optB88-vdW//rev-vdW-DF2 run on reaction Al(CH3CH(CH2)CH3)(dmap)* → Al(CH3CH(CH2)CH3)* + dmap* on Al-terminated NiAl(100), dmap: 1-dimethylamino-2-propoxide (remark: the same calculation in rev-vdW-DF2 missed its lab check; DFT didn't follow the whole path) finished: activation barrier relative to the adsorbed reactant = 0.75 eV
optB88-vdW//rev-vdW-DF2 run on reaction RuO(cymene)* → RuO* + cymene* on Ru(10-11), cymene: p-cymene (remark: the same calculation in rev-vdW-DF2 missed its lab check; an adsorbate's ring lies on the surface, and has nearly left its metal; the barrier may be far too high, as the path may not begin at the reactant's lowest pose) finished: activation barrier relative to the adsorbed reactant = 0.75 eV
rev-vdW-DF2 run on CH3CH2OH* → CH3CH2O* + H* on Rh(111) precovered with 3.0 CH2CHCH2/nm², supercell area of 1.01 nm² (remark: this method missed its lab check on clean surfaces' barriers) finished: activation barrier relative to the adsorbed reactant = 0.66 eV, ETS − E(separately adsorbed products) = 0.84 eV
r2SCAN+rVV10//rev-vdW-DF2 run on the reaction BH3* → BH2* + H* on Mo(321) precovered with 3.0 (CH3)3CN per nm², 1.67 nm² cell (remark: the same calculation in rev-vdW-DF2 missed its lab check on clean surfaces' barriers; the layer rearranges into a lower form than its reference; the layer has a lower arrangement that the search missed; counts from the reactant's rearranged layer; the search may have missed a lower arrangement of the layer) finished: activation barrier relative to the adsorbed reactant = 0.01 eV, ETS − E(separately adsorbed products) = 0.79 eV
rev-vdW-DF2 run on reaction Sc(Me-amd)3* → Sc(Me-amd)2* + Me-amd* on Al/Sc-terminated Al3Sc(111) precovered with 2.5 CH3CH(CH2)CH3 per nm², 2.03 nm² cell, Me-amd: N,N'-dimethylacetamidinate (remark: this method missed its lab check on clean surfaces' barriers) finished: activation barrier relative to the adsorbed reactant = 1.10 eV, apparent activation barrier, referenced to the gas-phase reactant = -0.77 eV, change in transition-state energy from the clean surface, with both energies relative to the gas = 1.67 eV
rev-vdW-DF2 run on MoOBr2(ads) → MoBr2(ads) + O(ads) on tetragonal MoSi2(110) (Mo/Si termination) (remark: this method missed its lab check) finished: activation barrier relative to the adsorbed reactant = 0.95 eV
optB88-vdW//rev-vdW-DF2 run on SiH2Cl2* → SiHCl2* + H* over Si-terminated CoSi2(111) in the presence of 3.6 CO per nm², supercell area of 1.12 nm² (remark: the same calculation in rev-vdW-DF2 missed its lab check on clean surfaces' barriers) finished: activation barrier relative to the adsorbed reactant = 0.92 eV, ETS − E(separately adsorbed products) = 1.24 eV, apparent activation barrier, referenced to the gas-phase reactant = 0.34 eV
RPBE//rev-vdW-DF2 run on reaction Hf(NH3)CpCl3* → HfCpCl3* + NH3* on Hf/N-terminated HfN(100) (remark: an adsorbate's ring lies on the surface, and has nearly left its metal; the barrier may be far too high, as the path may not begin at the reactant's lowest pose) finished: activation barrier relative to the adsorbed reactant = 0.68 eV